Simulation summary

compound, method, max. long-lived d moment (PM state) [μ_B], maximum instantaneous local moment of a d shell [μ_B]
CdI2-type nickel(IV) oxide, PBEsol+DMFT, 0.000, 1.191